Calculated properties

| compound | system | theory | remark | CBM depth below vacuum [eV] |
|---|---|---|---|---|
| ZrPtS4 | free-standing 2D crystal | r²SCAN | - | 5.33 |
| InAl2GaSe6 | sheet | PBE | doubtful | 5.32 |
| GeScSbTe4 | free-standing 2D crystal | LDA | doubtful | 5.31 |
| GeBi2Te4 | free-standing 2D crystal, -1% uniaxial strain in its plane, at right angles to a shortest lattice vector | revPBE | doubtful | 4.20 |